Calculated properties

## ZrS (space group P63/mmc)
HSE06 results
theoretical band gap: 0.00 eV
measured: ZrS (NaCl type, Fm-3m): band gap = 0 eV (a metal, no gap)